First-principles data

Within PBEsol+SOC, B2 ScPt (Pm-3m) is found to have a near-Fermi-level density of states (DOS, window half-width ≈ 0.2 eV) of 0.625 states/eV per atom and a Fermi-surface average of vF of 6.507 10⁵ m/s. cubic NbRhSi (F-43m) was studied in HSE06, where its me* equals 0.22 m_0. rock-salt GaN (Fm-3m) was studied in PET-OMAD-S+D3(BJ) (machine-learned potential), where its lattice thermal conductivity at 300 K, averaged over x, y and z equals 14.43 W m-1 K-1 and its average lattice thermal conductivity of the isotopically pure crystal at 300 K equals 14.54 W m-1 K-1. In experiments on GaN (P63mc), the thermal conductivity is 2 W/(cm K) (approximate). spinel S2Ti (-2.25% biaxial strain in the (110) plane) was studied in LDA (remark: doubtful), where its frequency of the lowest Γ-point optical mode (negative values denote imaginary frequencies) equals 113.2 cm^-1. Within r2SCAN+SOC, rhombohedral In2Rh3Sc2 (R-3m) is found to have an E_form of -0.83 eV atom⁻¹. Nb2Pt (P4/nmm) was studied in HSE06, where its atomic volume equals 17.0 Å³/atom. Zn2GaAl2 (I4/mmm) was studied in HISS, where its near-Fermi-level density of states (DOS, window half-width ≈ 0.2 eV) equals 0.261 states/eV per atom. Within LDA, monoclinic CdCu2S2SiTe2 (C2) (+1% uniaxial strain along [001]) is found to have an atomic volume of 22.3 Å³/atom. SiGe4C (P3m1) was studied in r2SCAN+SOC, where its atomic volume equals 18.7 Å³/atom. rhombohedral AuBaZn2 (R-3m) (on the lattice of BaPdZn2) was studied in r2SCAN, where its frequency of the lowest Γ-point optical mode (negative values denote imaginary frequencies) equals 33.54 cm^-1. Ga5AlP2As4 (R3) (+3.6% uniaxial strain along [1-100]) was studied in DD-r2SCANH, where its calculated bandgap equals 1.42 eV. Within LDA, tetragonal AlPdRhZn (P4mm) is found to have a near-Fermi-level density of states (DOS, window half-width ≈ 0.2 eV) of 0.291 states/eV per atom and a Fermi-surface average of vF of 6.108 10⁵ m/s. Within HSE06, trigonal Cs2F6Pd (P-3m1) (at 10 GPa) is found to have a calculated minimum direct band gap of 4.424 eV. SrAg2PbCl6 (R-3) (at 1.5 GPa) was studied in PBEsol (remark: without LO-TO splitting), where its ω_max(Γ) equals 239 cm^-1. Within r2SCAN, MgZn3Ge4O12 (C2) is found to have an E_form of -1.89 eV atom⁻¹. tetragonal ordered Hf0.25Zr0.5Ti0.25O2 (P-42m) was studied in r2SCAN, where its calculated minimum direct band gap equals 3.914 eV.